compound & system & theory & remark & energy to desorb the etch product [eV] \\
\hline
chlorinated ($\bar{1}$11)-oriented slab of monoclinic HfO$_2$ with 9.2 × 10¹⁴ chlorine atoms per cm² & reaction Hf(py)* + 4 Cl* → Hf vacancy + HfCl4(py)(g) (py = pyridine) at a top Hf atom (originally bonded to 4 O and 3 Cl), 1.31 nm² cell & rev-vdW-DF2//r2SCAN+rVV10 & not checked against measurements; includes the strain of a crowded layer; may include a rearrangement of the surface & 1.81 \\
F-terminated α-Al$_2$O$_3$(0001) (15.3 F/nm²) & reaction Al(TMEDA)* + 3 F* → Al vacancy + AlF3(TMEDA)(g) (TMEDA = tetramethylethylenediamine) at a top Al atom (originally bonded to 3 O and 3 F), 1.37 nm² cell & RPBE//r2SCAN+rVV10 & not checked against measurements; a state may be metastable & 0.40 \\
α-AlF$_3$(01$\bar{1}$2) + 1 AlF$_3$ & reaction AlBr2* + F* → AlFBr2(g) at the added Al atom (originally bonded to 5 F), 1.92 nm² cell & RPBE//r2SCAN+rVV10 & not checked against measurements; a state may be metastable & 1.30 \\
amorphous ZrF4 & reaction Zr(hfac)2* + 2 F* → Zr vacancy + ZrF2(hfac)2(g) at a top Zr atom (originally bonded to 6 F), 1.39 nm² cell & ωB97M-V//r2SCAN+rVV10 & not checked against measurements; crowded by its periodic images; one site of one small amorphous model & 3.44 \\
LiF(100) surface & reaction Li(Me2amd)* → Li vacancy + Li(Me2amd)(g) (Me2amd = N,N'-dimethylacetamidinate) at a top Li atom (originally bonded to 5 F), 1.18 nm² cell & HSE06-D3(BJ)//r2SCAN+rVV10 & not checked against measurements & 2.68 \\
β-phase ZrF$_4$(100) & reaction Zr(CH3)4* → Zr vacancy + Zr(CH3)4(g) at a top Zr atom (originally bonded to 6 F), 1.54 nm² cell & rev-vdW-DF2//r2SCAN+rVV10 & not checked against measurements & 1.44 \\
fluorinated β-Ga2O3(010), with 11.6 F per nm² & reaction Ga(OH)2* + F* → Ga vacancy + GaF(OH)2(g) at a top Ga atom (originally bonded to 3 F and 2 O), 1.37 nm² cell & HSE06-D3(BJ)//r2SCAN+rVV10 & not checked against measurements; the surface is metastable, as it has a lower form & 4.93 \\
clean w-ZnO(10$\bar{1}$0) & reaction ZnCl2(en)* + 2 H* (on O) → Zn vacancy holding 2 H + ZnCl2(en)(g) (en = ethylenediamine) at a top Zn atom (originally bonded to 3 O), 1.34 nm² cell & RPBE//r2SCAN+rVV10 & not checked against measurements; a state may be metastable & 1.57 \\